First-principles data

An O atom (bonded to 1 In, 1 Ga and 1 Zn; 1.99 Å from the defect) at interstitial H (charge +1; as a hydroxyl; nearest metals Zn at 2.4 Å, Zn at 2.4 Å, Ga at 2.7 Å, In at 2.9 Å and Zn at 3.4 Å) in low-density amorphous InGaZnO₄ (4.75 g/cm³) was studied in HSE06 on r²SCAN geometries (remark: such values missed their lab check; a learned potential made the glass), where its C_Q (e²qQ/h) of ¹⁷O equals -3.32 MHz.